When Cl1 In1 Mn1 P1 (space group R3m, rhombohedral) is calculated with LDA, the electronic density of states near the Fermi level (within about 0.2 eV) is 0.610 states/eV per atom, the average electron speed at the Fermi level is 3.138 10⁵ m/s, the degree of spin polarisation around EF is -16.75 % and the max. atomic spin moment ms is 3.232 Bohr magnetons.
When the (111) surface of L12 Pt3Mn (space group Pm-3m) (4.5 Å film) is calculated with GGA-PBE, the electronic density of states near the Fermi level (within about 0.2 eV) is 1.181 states/eV per atom, the degree of spin polarisation around EF is -3.00 % and the max. atomic spin moment ms is 3.981 Bohr magnetons.
When In2AlAsSb2 (space group P3m1) is calculated with GGA-PBE, the electronic density of states near the Fermi level (within about 0.2 eV) is 0.039 states/eV per atom.
We ran RPBE on As1 Cu1 Mg1(001) surface (space group P4/nmm, tetragonal) (film thickness 19.0 Å) and found that its electronic density of states near the Fermi level (within about 0.2 eV) is 0.075 states/eV per atom.
When TiIrO4 (space group Cmmm) is calculated with GGA-PBEsol, the electronic density of states near the Fermi level (within about 0.2 eV) is 0.371 states/eV per atom, the VRH shear modulus G is 97.74 GPa and the modulus of elasticity (Hill average) is 260.7 GPa.
We ran GGA-PBEsol on EuGe2-type CaSi₂(112̄0) surface (space group P3̄m1, trigonal) (film thickness 11.6 Å) and found that its electronic density of states near the Fermi level (within about 0.2 eV) is 0.220 states/eV per atom.
We ran r²SCAN on the (11-20) surface of Ag2F (space group P-3m1) (5.8 Å film) and found that its electronic density of states near the Fermi level (within about 0.2 eV) is 0.143 states/eV per atom.
We ran GGA-PBEsol on the (100) surface of WMo (space group Cmmm) (9.4 Å film) and found that its electronic density of states near the Fermi level (within about 0.2 eV) is 1.012 states/eV per atom.
When Fe3 Sn1 (space group Fm3̄m, cubic) is calculated with GGA-PBEsol, the electronic density of states near the Fermi level (within about 0.2 eV) is 0.846 states/eV per atom, the average electron speed at the Fermi level is 3.336 10⁵ m/s, the degree of spin polarisation around EF is -33.00 %, the VRH shear modulus G is 49.92 GPa, the modulus of elasticity (Hill average) is 136.5 GPa and the C11 is 188.7 GPa.
We ran LDA on the (11-20) surface of HfTaN2 (space group P-6m2) (4.5 Å film) and found that its electronic density of states near the Fermi level (within about 0.2 eV) is 0.706 states/eV per atom.
When an atomically thin sheet of S1 Se1 Ti1 (space group P6₃mc, hexagonal) (3 layers thick) is calculated with PBE+D3(BJ) (remark: doubtful: the k-mesh, or the interpolation on it, may be too coarse), the electronic density of states near the Fermi level (within about 0.2 eV) is 0.255 states/eV per atom.
We ran rVV10 on B2 Cr1 W1(010) surface (space group Amm2, orthorhombic) (film thickness 6.1 Å) (remark: doubtful) and found that its electronic density of states near the Fermi level (within about 0.2 eV) is 0.713 states/eV per atom.
When La3 Pb7 (space group Cmmm, orthorhombic) is calculated with GGA-PBEsol, the electronic density of states near the Fermi level (within about 0.2 eV) is 0.554 states/eV per atom.
We ran PBE+D3(BJ) on an atomically thin sheet of S2 Se2 Sn1 Ta1 (space group Pm, monoclinic) (2 layers thick) and found that its electronic density of states near the Fermi level (within about 0.2 eV) is 0.408 states/eV per atom.
When the (001) surface of MgCuAl2 (space group Cmcm) (3.6 Å film) is calculated with PW91, the electronic density of states near the Fermi level (within about 0.2 eV) is 0.827 states/eV per atom.
We ran r²SCAN on Ag1 Al3 Cu1(112̄0) surface (space group P3m1, trigonal) (film thickness 4.2 Å) and found that its electronic density of states near the Fermi level (within about 0.2 eV) is 0.331 states/eV per atom.